The (100) surface of Ni3Ge (I4/mmm) (5.4 Å film) was studied in SCAN+rVV10, where its average DOS within approximately ±0.2 eV of the Fermi level equals 1.140 states/eV per atom.
Hf5NbPd4Al6 (Amm2) was studied in mBEEF, where its theoretical VBM–CBM gap equals 0.0 eV.
A neutral La vacancy defect in La2Pd3IrSn4 (P-4m2) (supercell size: 30 atoms) was studied in rev-vdW-DF2, where its average DOS within approximately ±0.4 eV of the Fermi level equals 0.564 states/eV per atom.
Within r²SCAN, a neutral Cs vacancy defect (8-fold site) in Cs3OsO4 (I4/mmm) (supercell size: 32 atoms) is found to have a spin polarization near the Fermi level of 86.96 %, a net spin magnetic moment per cell of 3 μB and a maximum atom-resolved spin moment of 0.318 μB.
Within AM05, Al incorporated on the Sn sublattice (site 2 of 2) in ordered Sn0.25Si0.75 (P3m1) (1 out of 8) is found to have an average DOS within approximately ±0.4 eV of the Fermi level of 0.107 states/eV per atom.
Within PBEsol, cesium hexabromotungstate(IV) (Cs2WBr6) (Fm-3m) is found to have an average DOS within approximately ±0.2 eV of the Fermi level of 1.225 states/eV per atom.
Within LDA, the SrCaPtAl (11-20) surface (R3m) (12.9-Å-thick slab) is found to have an E_vac − EF of 3.3 eV.
The (11-20) surface of CaZnPH (R-3m) (4.0 Å film) was studied in r²SCAN, where its γ_surf equals 0.7 J/m2.
Within GAM, a neutral Zn-on-Y antisite (next to 6 Ga and 1 Zn) in Y4ZnGa3 (Pmm2) (32-atom cell) is found to have an average DOS within approximately ±0.4 eV of the Fermi level of 1.008 states/eV per atom.
Within r2SCAN+SOC, MgTiAu4 (P4/mmm) is found to have an average DOS within approximately ±0.2 eV of the Fermi level of 0.551 states/eV per atom.
The (11-20) surface of wurtzite MgS (P63mc) (14.1 Å film) was studied in LDA (remark: doubtful: it includes the strain energy of another functional's geometry), where its γ_surf equals 0.7 J/m2.
the BaPtGa (001) surface (P213) (13.6-Å-thick slab) was studied in r²SCAN, where its γ_surf equals 0.8 J/m2.
high tridymite (silicon(IV) oxide) was studied in PBEsol, where its electron effective mass equals 0.59 m0. Measurements on SiO2 (amorphous) find an electron mass of 0.5 m_e (film, tunnelling effective mass, thermally grown thin oxide, Fowler-Nordheim tunnelling).
Within HSE06, a neutral Hf vacancy (site 1 of 2) in ScHf2ZrN4 (P2/m) (32-atom cell) is found to have an average DOS within approximately ±0.4 eV of the Fermi level of 0.196 states/eV per atom.
The (001) surface of Ba2CuP2O8 (C2/m) (6.6 Å film) was studied in PBEsol (remark: not the ground state), where its ionization potential equals 5.0 eV.
A neutral Sb vacancy defect (site 2 of 4) in In5Al2Sb7 (Imm2) (supercell size: 28 atoms) was studied in SG4, where its theoretical E_LUMO − E_HOMO equals 0.000 eV.
Within PET-MAD-S 1.6 (machine-learned potential), La3YNi4O10 (Pm) is found to have a transverse sound velocity vt of the polycrystalline aggregate of 2.883 km s⁻¹ and a θD from elastic constants of 412.0 K.
Within r2SCAN+SOC, W2B3 (Imm2) is found to have an average DOS within approximately ±0.4 eV of the Fermi level of 0.260 states/eV per atom.
Within r²SCAN, Cd incorporated on the Ag sublattice in Hf4CoAg (P4/mmm) (1 out of 4) is found to have an average DOS within approximately ±0.4 eV of the Fermi level of 0.609 states/eV per atom, a spin polarization near the Fermi level of -4.74 %, a net spin magnetic moment per cell of 3.838 μB and a maximum atom-resolved spin moment of 1.404 μB.
the Mg2NiAg (110) surface (Fm-3m) (11.1-Å-thick slab) was studied in LDA, where its E_vac − EF equals 4.2 eV.
Within PBEsol, V substituting for W in WN2 (Fd-3m) (12.5% V) (remark: doubtful) is found to have a net spin magnetic moment per cell of 0.170 μB and a maximum atom-resolved spin moment of 0.019 μB.
The (010) surface of Si2GeSn (Fmm2) (14.5 Å film, hydrogen-capped) was studied in optB86b-vdW, where its CBM depth below vacuum equals 4.0 eV.
Within PBEsol, the (001) surface of SrNiGe2 (Cmcm) (6.3 Å film) is found to have an average DOS within approximately ±0.2 eV of the Fermi level of 0.690 states/eV per atom.
The (100) surface of HfO2 (Pmn21) (6.8 Å film) was studied in r²SCAN, where its CBM depth below vacuum equals 1.9 eV. Measurements on HfO2 (phase not stated) find an electron affinity of 2.5 eV.
Within PBEsol, La3Li3Bi3Sb (Cc) is found to have a mass per unit volume of 7.795 g/cm3, an average nearest-neighbour interatomic distance of 2.854 angstrom, a lattice parameter a of 10.04 angstrom, a unit-cell parameter b of 14.21 angstrom, a length of lattice vector c of 8.682 angstrom and a conventional-cell β of 125.3 deg.
NaLiMnI4 (I-4) was studied in PBE0-1/3, where its VRH shear modulus G equals 2.50 GPa, its Young's modulus E in the Hill approximation equals 6.67 GPa, its second-order elastic constant C11 equals 9.03 GPa, its second-order elastic constant C12 equals 4.53 GPa, its second-order elastic constant C13 equals 6.00 GPa and its second-order elastic constant C33 equals 8.43 GPa.
the LaPdAuIn (11-20) surface (R3m) (7.1-Å-thick slab) was studied in optB88-vdW, where its E_vac − EF equals 3.4 eV.
Within r2SCAN+D3(BJ), a nanosheet of Pd5SnSe2 (I4/mmm) (1-layer slab) is found to have an average nearest-neighbour interatomic distance of 2.572 angstrom, an out-of-plane distance between the outermost atoms of 6.975 angstrom and a lattice parameter a of 3.980 angstrom.
Within r²SCAN, the Mg4Y3Cu2 (100) surface (C2/m) (7.7-Å-thick slab) is found to have an average nearest-neighbour interatomic distance of 2.789 angstrom, a film thickness t from the outermost nuclear positions of 6.073 angstrom and a minimum distance between any two atoms of 2.663 angstrom.
the La4As2TeS (110) surface (Imma) (12.2-Å-thick slab) was studied in HSE06, where its E_vac − EF equals 2.7 eV.
Within r²SCAN, the Fe2Pd6Cu (001) surface (Fmmm) (11.6-Å-thick slab) is found to have a theoretical VBM–CBM gap of 0.0 eV.
Sr5N2SeS (Cm) was studied in PBEsol (remark: doubtful), where its average electronic part of the relative permittivity equals 6.198 and its long-wavelength index of refraction (isotropic average) equals 2.490.